Calculated properties

We ran transition-state theory on optB88-vdW//r2SCAN+rVV10 on bis(cyclopentadienyl)ruthenium adsorbed on a full inhibitor layer of aniline (bound by aniline → C6H6N* + ½ H2; 1.9 per nm²), less one molecule per cell, on bare (0001) face of ruthenium (simulation cell cross-section 1.57 nm²) (remark: not checked against measurements; with estimated vibrations) and found that its Arrhenius activation energy of molecular desorption (250 °C) is 2.08 eV, its log10 of the rate constant of molecular desorption in s⁻¹ (150 °C) is -7.5, its log10 of the rate constant of molecular desorption in s⁻¹ (250 °C) is -2.7 and its log10 of the rate constant of molecular desorption in s⁻¹ (350 °C) is 0.5.